Within HSE06 hybrid DFT, orthorhombic Ga2AlPBi2 [Imm2, orthorhombic] (remark: doubtful: it includes the strain energy of another functional's geometry) is found to have an energy of formation of -0.13 eV per atom.
Within PBEsol+DMFT, Pd3Se2 [R32] (at 7.5 GPa) is found to have a largest lasting moment of a d shell in the paramagnet of 0.029 μB, a largest instantaneous moment of a d shell of 0.823 μB and a mass enhancement of the quasiparticles of 1.073.
monoclinic SnHfSi2O7 [C2, monoclinic] was studied in r2SCAN meta-GGA, where its mean electronic relative permittivity equals 3.822 and its long-wavelength refractive index (mean over directions) equals 1.955.
Ti4CN3 [Cmmm] was studied in DFT-LDA, where its computed band gap equals 0.00 eV.
Within r²SCAN+D3(BJ), TaBiO5 [P4/n] (remark: without LO-TO splitting) is found to have a top optical phonon of 800 cm⁻¹.
Within LDA (VWN), orthorhombic CaAuCu [Imm2, orthorhombic] is found to have a density of states within about 0.2 eV of the Fermi level of 0.366 states/eV per atom.
Cu2ZnBr4 [P-42m] was studied in PBEsol+D3(BJ)-ATM, where its elastic Debye temperature equals 181.7 K.
Within MS2, orthorhombic NbMo [Cmm2, orthorhombic] is found to have a computed band gap of 0.00 eV.
Within MS-B86bl, rhombohedral Sr3Bi2O8 [R-3m, rhombohedral] is found to have a volume of 17.7 Å³ per atom.
tetragonal ordered Au2AgZn0.5Cd0.5 [I4/mmm, tetragonal] was studied in HSE06 hybrid DFT, where its volume equals 17.5 Å³ per atom.
Within DFT-LDA, orthorhombic TaW3Mo2 [Cmm2, orthorhombic] is found to have a density of states within about 0.2 eV of the Fermi level of 0.453 states/eV per atom.
Within G0W0+BSE, Mg4SeTe3 [I-42m] is found to have a refractive index at 589 nm with excitons of 2.474.
Within SevenNet-l3i5 (machine-learned potential), orthorhombic ordered In0.2Al0.8P0.6As0.4 [Imm2, orthorhombic] (remark: without LO-TO splitting) is found to have a top optical phonon of 417 cm⁻¹.
monoclinic K2GeSeTe [P2_1/m, monoclinic] was studied in r2SCAN meta-GGA, where its static permittivity equals 10.9.
Within r2SCAN meta-GGA, monoclinic barium molybdate [P2_1/m, monoclinic] is found to have a shear modulus (Hill average) of 14.76 GPa, a Young's modulus (Hill average) of 39.13 GPa, an energy relative to the I41/a structure of 56.29 meV/atom, a Poisson's ratio (Hill average) of 0.326 and a longitudinal speed of sound in a polycrystal of 3.450 km/s.
tetragonal InRh2NiC [P4/mmm, tetragonal] was studied in vdW-DF-cx, where its volume equals 12.9 Å³ per atom.